First-principles data

With optB88-vdW//r²SCAN+rVV10, we obtain for MoO2Cl2 adsorbed on a full inhibitor layer of acetic acid (bound by AcOH + OH* → C2H3O2* + H2O; 3.4 per nm²), less one molecule per cell, on amorphous SiO2 surface with an OH density of 4.1 nm⁻² (surface cell area 1.45 nm²) (remark: not checked against measurements; one patch of a glass that a learned potential made; the slab has a lower form) a molecular adsorption energy (negative if bound) of -0.84 eV.